[HSE06 hybrid DFT] Ba5GaSi2 in No. 140: density of electronic states g(E) within roughly 0.4 eV on either side of the Fermi level = 0.717 states/eV per atom
[HSE06 hybrid DFT] Ti2Ir3Pt3 in No. 47: density of electronic states g(E) within roughly 0.4 eV on either side of the Fermi level = 0.360 states/eV per atom
[DFT (PBEsol)] Pt3Cu2Al10 in No. 139, neutral Al on the Pt site (Al_Pt) (site 1 of 2), 30 atoms/cell: density of electronic states g(E) within roughly 0.4 eV on either side of the Fermi level = 0.333 states/eV per atom
[r2SCAN meta-GGA] Pt9CuZn2 in No. 123: density of electronic states g(E) within roughly 0.4 eV on either side of the Fermi level = 0.733 states/eV per atom
[DFT (PBEsol)] TaTi7Si7Ge in No. 6: density of electronic states g(E) within roughly 0.4 eV on either side of the Fermi level = 0.594 states/eV per atom
[HSE06 hybrid DFT] GeSi9C2 in Pmm2, P substituting for Si (site 2 of 9), 1 in 36: density of electronic states g(E) within roughly 0.4 eV on either side of the Fermi level = 0.095 states/eV per atom
[r2SCAN meta-GGA] Sc8Bi3AsTe4 in R-3m, neutral Bi-on-Te antisite (site 2 of 2), 32-atom cell: density of electronic states g(E) within roughly 0.4 eV on either side of the Fermi level = 0.504 states/eV per atom
[r2SCAN meta-GGA] Cu4In3Sn3Bi2 in No. 8: density of electronic states g(E) within roughly 0.4 eV on either side of the Fermi level = 0.359 states/eV per atom
[DFT-LDA] In3Al2P5 in No. 12, Si replacing Al (Si_Al), on 1 of 6 sublattice sites (remark: doubtful: the cells may differ in a second way, such as a distortion that only some of them made, so their differences needn't come from the stated change): density of electronic states g(E) within roughly 0.4 eV on either side of the Fermi level = 0.315 states/eV per atom
[HSE06 hybrid DFT] Ba2GeTe5 in No. 8, neutral vacancy on the Te sublattice (V_Te) (site 3 of 4), 32 atoms/cell: density of electronic states g(E) within roughly 0.4 eV on either side of the Fermi level = 0.076 states/eV per atom
[DFT (PBEsol)] Ca2RhPdSn4 in No. 38, Cu replacing Rh (Cu_Rh), on 1 of 4 sublattice sites: density of electronic states g(E) within roughly 0.4 eV on either side of the Fermi level = 0.374 states/eV per atom
[HSE06 hybrid DFT] Mn4Fe3RuNi4Ga4 in No. 215: density of electronic states g(E) within roughly 0.4 eV on either side of the Fermi level = 0.319 states/eV per atom, spin polarization near EF = -33.09 %, maximum local spin moment = 4.028 μB
[rev-vdW-DF2] VGa2Al8 in P-1: density of electronic states g(E) within roughly 0.4 eV on either side of the Fermi level = 0.426 states/eV per atom
[HSE06 hybrid DFT] Sc2RhGa8 in No. 123, neutral vacancy on the Ga sublattice (V_Ga) (site 1 of 3), 33 atoms/cell: density of electronic states g(E) within roughly 0.4 eV on either side of the Fermi level = 0.262 states/eV per atom
[HSE06 hybrid DFT] La2Ru3Fe in R-3m, neutral Ru vacancy, 24-atom cell: density of electronic states g(E) within roughly 0.4 eV on either side of the Fermi level = 0.569 states/eV per atom, spin polarization near EF = -16.55 %, total spin magnetic moment of the cell = 10.28 μB, maximum local spin moment = 3.257 μB
[r2SCAN+SOC] Ag3Al5 in No. 115, Cd replacing Ag (Cd_Ag) (next to 4 Ag and 8 Al), on 1 of 12 sublattice sites: density of electronic states g(E) within roughly 0.4 eV on either side of the Fermi level = 0.351 states/eV per atom